First-principles data

Formula, Case, Method, Remark, "Initial-state part of the N 1s shift (relative to N bonded to H, C and Si in gaseous SiH2(NHtBu)2, after adding the adsorbate-free surface's work function) [eV]"
bare TiN(100), "N atom (in C4H10N; bonded to H and C, and to Ti of the surface) of the adsorbed product of the step SiH2(NHtBu)2 → SiH2(NHtBu)* + NHtBu*, coverage 0.86 per nm²", r²SCAN ΔSCF on r²SCAN+rVV10 geometries, not checked against measurements; the program warned about the relaxation's electronic state; the product may have lower forms, -0.59